DFT results

When the type A step (close-packed edge, {100}-type riser) between (111) terraces of Ni1 Si2 (fluorite structure, unreconstructed, terrace ending in a whole Si-Ni-Si layer, one layer high, from the vicinal (112) surface with terraces 8.8 Å wide, second lowest-energy edge termination in PBEsol at midway chemical potentials, whose least coordinated atom is Si with 5 neighbours, with 1 more Si atom per period than the crystal and its terraces would have) is calculated with RPBE on rescaled PBEsol geometries (remark: the same calculation in r2SCAN+rVV10 missed its lab check), the step energy per repeat unit at the midpoint of the pure-element chemical potential limits is 893 meV, the E_step per unit length (μ midway between the pure-element limits) is 230.8 meV/Å, the step formation energy per period in the Ni-rich limit (μ_Ni of pure Ni) is 1128 meV and the step formation energy per period in the Si-rich limit (μ_Si of pure Si) is 659 meV.